Simulation summary

WC run on Mg2CdZnTe4 (P-4m2), at 6 GPa finished: calculated E_g^dir = 1.734 eV
r²SCAN run on monoclinic Ag2Ga2SSe3 (No. 5), +1.6% biaxial strain parallel to (001), zero out-of-plane strain finished: calculated E_g^dir = 0.952 eV